First-principles data

* Li3BiO4(110) slab (space group No. 136): r²SCAN ionization potential 6.45 eV
* Cs3TlI4(01-18) slab (space group No. 166): r2SCAN+rVV10 ionization potential 5.33 eV
* LiAlV2S6(100) slab (space group No. 5): r2SCAN+rVV10 ionization potential 5.94 eV
* Na2CoAlO4(010) slab (space group No. 7): r²SCAN ionization potential 4.77 eV
* Cs2NiAs2(010) slab (space group No. 63), no spin: r²SCAN ionization potential 1.34 eV
* cristobalite-type PON(100) slab (space group No. 24): r2SCAN+rVV10 ionization potential 8.72 eV
* Cs2AuBi (space group Cmcm), (100) surface: r²SCAN ionization potential 1.59 eV
* Fe3ReO8(20-1) slab (space group No. 5): r²SCAN ionization potential 6.81 eV
* RbLi(NO3)2 (space group P21), (10-1) surface: r²SCAN ionization potential 7.02 eV
* KFeTe2 (space group I-42d), (110) surface: r2SCAN+rVV10 ionization potential 4.46 eV
* Mg5Cu2As4(112) slab (space group No. 115): r²SCAN ionization potential 4.40 eV
* YSc3O6(30-1) slab (space group No. 11): r²SCAN ionization potential 6.22 eV
* TiGeO3(0001) slab (space group No. 148): r²SCAN ionization potential 5.67 eV
* Ga2V4S7(0001) slab (space group No. 160): r²SCAN ionization potential 4.05 eV
* K2V2S5 (space group C2/c), (11-1) surface: r2SCAN+rVV10 ionization potential 3.92 eV
* Mg2Mn3O8(0001) slab (space group No. 166): r²SCAN ionization potential 4.81 eV
* Tl2Ge2S5(001) slab (space group No. 15): r²SCAN ionization potential 6.27 eV
* BaHg2(AsO4)2(0001) slab (space group No. 148): r²SCAN ionization potential 7.13 eV
* Sr3C4Te(112) slab (space group No. 12): r2SCAN+rVV10 ionization potential 4.40 eV
* AgAlTe2(010) slab (space group No. 26): r²SCAN ionization potential 4.96 eV
* AlPO4 (space group P4/m), (211) surface: r²SCAN ionization potential 7.38 eV
* CaMg2Se3(110) slab (space group No. 139): r2SCAN+rVV10 ionization potential 5.19 eV
* Hg2S2O7 (space group P2), (101) surface: r²SCAN ionization potential 7.95 eV
* wurtzite BeS (space group P63mc), (11-20) surface: r²SCAN ionization potential 6.77 eV
* Li2Mn(SO4)2 (space group P21/c), (011) surface: r²SCAN ionization potential 6.01 eV
* Ca2TiTcO6(11-2) slab (space group No. 14): r²SCAN ionization potential 4.91 eV
* NaInSnSb(0001) slab (space group No. 166): r2SCAN+rVV10 ionization potential 2.44 eV
* Al3BC3(10-10) slab (space group No. 194): r²SCAN ionization potential 4.82 eV
* GdRuO4(110) slab (space group No. 29): r²SCAN ionization potential 5.51 eV
* CaHg3As6O18Br2(001) slab (space group No. 2): r2SCAN+rVV10 ionization potential 7.57 eV
* Zn2Ti3O8(101) slab (space group No. 4): r²SCAN ionization potential 7.52 eV
* FeAsTe(001) slab (space group No. 61), no spin: r²SCAN ionization potential 4.92 eV